Simulation summary

Task: estimate the r2SCAN result for an O atom (bonded to 1 In, 1 Ga and 1 Zn; 3.74 Å from the defect) at an O vacancy holding one H (charge +1; as H on metal; the missing O was bonded to 2 Ga and 2 Zn; nearest metals Zn at 1.6 Å, Zn at 2.2 Å, Ga at 2.3 Å, Ga at 2.6 Å and Ga at 3.5 Å) in amorphous InGaZnO4 generated with a cooling rate of 3 K/ps (remark: such values missed their lab check; a learned potential made the glass).
Answer: quadrupole coupling C_Q of ¹⁷O 5.02 MHz and field-gradient asymmetry η 0.34